First-principles data

amorphous indium gallium zinc oxide with an atomic ratio of In:Ga:Zn = 1:3:2, Zn atom (bonded to 4 O and 1 H; to 4 O without the defect; 2.08 Å from the defect) at an O vacancy with one H 3.6 Å away (charge -1; as H on metal; the missing O was bonded to 1 Ga and 3 Zn; the metals nearest to the vacant site are Zn at 1.2 Å, Ga at 1.6 Å, Zn at 2.4 Å, Ga at 3.0 Å and Ga at 3.5 Å) by LAK on r2SCAN geometries (remark: such values missed their lab check; a learned potential made the glass; metals trap two of the electrons, and in HSE06 such forms are almost never as stable as charge +1) -> ⁶⁷Zn C_Q 28.1 MHz
hafnium zirconate (No. 7), (F_O + N_O) complex, polar orthorhombic phase, Hf and Zr in alternate (001) planes, charge +1, spin 1/2, on the O site with 1 Hf and 2 Zr at a mean 2.11 Å and the O site with 2 Hf and 1 Zr at a mean 2.11 Å, about C1 symmetry, nucleus: Zr with 6 O at 2.03 to 2.30 Å and 1 N at 2.22 Å, 2.22 Å from the atom with the most spin by PBEsol on HSE06 geometries (remark: this charge is never the stable one; the isotropic part lacks core polarization) -> ⁹¹Zr dipolar hyperfine term T (A∥ = a_iso + 2T) -0.63 MHz
Mo (Im-3m), B-C pair (interstitial B and interstitial C), 108-site supercell, 2.87 Å apart, sharing 2 host neighbours, B beside 6 Mo, C beside 6 Mo by r2SCAN meta-GGA (remark: not checked against measurements; the interaction reaches far, so further shells and periodic images may matter) -> E_bind (> 0 attractive, < 0 repulsive) 0.405 eV
cubic Ga7AlAs8 (No. 216), Ta_Ga defect, ordered compound, not a random alloy, Wyckoff site 4a, 4 × As at d_avg = 2.46 Å by DD-RSH-CAM -> no-phonon line energy for electron trapping by the defect in charge state +1 1.07 eV, d_FC (electron capture, initial charge state +1) 0.09 eV, peak photon energy emitted if electron capture by the +1 charge state is radiative 0.98 eV, emission FWHM at 300 K for electron capture in charge state +1 0.16 eV
HfO2/SiO2 on s-Si0.5Ge0.5(001) (pseudomorphic to Si), O atom (bonded to 4 Hf at 2.09 to 2.49 Å; 4.8 Å into the amorphous HfO2 from the SiO2/HfO2 interface nearest the channel's lower face) in a stack by HSE06 hybrid DFT (remark: one small model of the interface; the alloy is an ordered stand-in) -> ground-state IAO charge of O -0.81 e
Ru atom inserted into amorphous CaMgSi2O6, charge state +2, averaged over cells by PBEsol on r2SCAN geometries (remark: not checked against measurements; a learned potential made the glass; a lower path may be missing) -> E_m for migration 10 Å away from the lowest-energy site 2.59 eV
CuAu-I ordered InGaAs2 (No. 115), (Sn_In + Vac_In) complex, alloy with ordered site occupancies, energetically preferred defect structure taken separately for each charge by HSE06 hybrid DFT (remark: not checked against measurements) -> lowest principal value of the defect elastic dipole, q = -1, Fermi energy at the valence-band maximum (expansion positive) -17.1 eV, intermediate principal component of the defect elastic dipole in charge state -1, Fermi energy at the valence-band maximum, positive for a defect that expands the host -8.9 eV, largest principal value of the elastic dipole tensor in charge state -1 with the Fermi level at the VBM (positive for lattice expansion) -5.9 eV
H/Si(110) with one H atop every surface Si atom, recoil ejection of H from the surface, recoil of the topmost H atom (1 H-Si bond to the surface) at 25° to the outward normal, random open azimuth, 1.25 nm² supercell at 0 K by RPBE on r2SCAN geometries (remark: the same calculation in r2SCAN missed its lab check on differences between elements' cohesive energies) -> ΔE for removal of neutral H to infinity (all atoms frozen) 3.33 eV
reaction Ti(N(CH3)2)2Cl2* → Ti(N(CH3)2)2Cl* + Cl* on Si-terminated C54-TiSi2(111) precovered with 5.1 I per nm², cell cross-section 1.36 nm^2 by RPBE//rev-vdW-DF2 (remark: the barrier may be too high, as the path starts above the reactants' lowest state; the layer rearranges into a higher form than its reference, and a lower one may exist; it binds differently on the clean surface) -> transition-state energy relative to that on the clean surface, both referenced to the gas phase 0.44 eV
OH-capped 4H-SiC(0001), one OH per top-layer Si atom, reaction O-H* + SiH3(NiPr2) → O-SiH3* + HNiPr2 (first ligand exchange), periodic surface cell, 0.98 nm² by ωB97M-V//r2SCAN+rVV10 with a CCSD(T) cluster correction (remark: r2SCAN+rVV10 missed its lab check on barriers; a higher saddle may lie on the way; a lower path may exist; on the hexagonally stacked one of this polytype's two terraces; the by-product is still bonded) -> E_b,rev referenced to the adsorbed products 0.46 eV
amorphous indium gallium zinc oxide with an atomic ratio of In:Ga:Zn = 4:1:1, In atom (bonded to 6 O at 2.13 to 2.46 Å), sample 6, generated by quenching, no defect introduced by HSE06 on r2SCAN geometries (remark: such values missed their lab check, which had only other elements; a learned potential made the glass) -> indium-115 quadrupolar coupling C_Q 210 MHz
orthorhombic palladium monosilicide (No. 62), MnP-type cell with c > a > b, [010] shear loading on (001), otherwise stress-free by GGA-PBEsol (remark: the structure may change to another form before the highest stress) -> true (Cauchy) shear stress when sheared by 12.2% 7.08 GPa, true (Cauchy) shear stress when sheared by 14% 7.13 GPa
an extra Ir atom in amorphous SrTiO3, mean over cells' lowest sites by HSE06 on r2SCAN geometries (remark: not checked against measurements; a learned potential made the glass) -> (+3/+2) triple donor level above the valence band 2.19 eV, (+2/+1) double donor level above the valence band 2.29 eV, (+1/-1) transition level above the valence band 3.42 eV
gaseous AlH(nBu), name: butylhydridoaluminium by G0W0@ωB97X-D3(BJ)//ωB97X-D3(BJ) (remark: not checked against measurements) -> E_B of occupied level 1 (numbered from the HOMO, degenerate levels grouped) 7.3 eV, E_B of occupied level 2 (numbered from the HOMO, degenerate levels grouped) 9.7 eV, E_B of occupied level 3 (numbered from the HOMO, degenerate levels grouped) 10.1 eV, E_B of occupied level 4 (numbered from the HOMO, degenerate levels grouped) 11.9 eV, E_B of occupied level 5 (numbered from the HOMO, degenerate levels grouped) 11.9 eV, E_B of occupied level 6 (numbered from the HOMO, degenerate levels grouped) 12.0 eV
NH3 on Rh(100) by RPBE//rev-vdW-DF2 (remark: the same calculation in rev-vdW-DF2 missed its lab check on binding energies) -> ΔG_ads (harmonic approximation, 200 °C, 10 Pa) 0.45 eV, ΔG_ads (harmonic approximation, 300 °C, 10 Pa) 0.66 eV, ΔG_ads (harmonic approximation, 400 °C, 10 Pa) 0.87 eV
hexagonal aluminium nitride (No. 186), N interstitial at a threading edge dislocation, Burgers vector 1/3⟨11-20⟩, line along [0001], glide plane (1-100), core structure: 4 ring, one defect per 10.0 Å of line by HSE06 on r2SCAN geometries (remark: not checked against measurements) -> lowest-formation-energy charge state in the dislocation core, E_F at midgap -1 e, most stable charge state in the bulk with the Fermi level at mid-gap -1 e, charge transition level ε(+3/+2) at the dislocation core, relative to the bulk VBM 1.26 eV, charge transition level ε(+2/+1) at the dislocation core, relative to the bulk VBM 1.33 eV, charge transition level ε(+1/0) at the dislocation core, relative to the bulk VBM 1.57 eV, charge transition level ε(0/-1) at the dislocation core, relative to the bulk VBM 1.96 eV